In-Ga-Zn oxide (amorphous, 3:1:2 metal atomic ratio), Ga atom (neighbours O at 1.85, 1.86 and 1.90 Å; nearest metal In at 3.03 Å; 1.81 Å from the defect) with the most spin in its sphere at an O vacancy (charge +1; the missing O was bonded to 2 In, 1 Ga and 1 Zn; nearest metals Ga at 1.8 Å, In at 2.2 Å, In at 2.6 Å, Zn at 2.7 Å and Ga at 3.7 Å) by DFT (r2SCAN) (remark: a learned potential made the glass; it may ionize in a larger cell; this form is never the stable one in HSE06) → net s spin on the atom (in its PAW sphere) 0.131 electrons, net p spin on the atom (in its PAW sphere) 0.109 electrons, net d spin on the atom (in its PAW sphere) 0.002 electrons
amorphous In-Zn oxide (In:Zn = 1:3), O atom (neighbours Zn at 1.93 Å (which has 4 O), Zn at 2.02 Å (4 O), Zn at 2.04 Å (4 O), Zn at 2.20 Å (4 O); H at 2.30 Å; 2.3 Å from the defect) with the most spin in its sphere at an O vacancy holding two H (charge +1; as two H on metals; the missing O was bonded to 4 Zn; nearest metals Zn at 1.7 Å, Zn at 2.0 Å, Zn at 2.5 Å, Zn at 3.2 Å and Zn at 3.5 Å) by HSE06 on r2SCAN geometries (remark: a learned potential made the glass; the structure isn't a minimum in HSE06; this form is never the stable one in HSE06) → net s spin on the atom (in its PAW sphere) 0.006 electrons, net p spin on the atom (in its PAW sphere) 0.254 electrons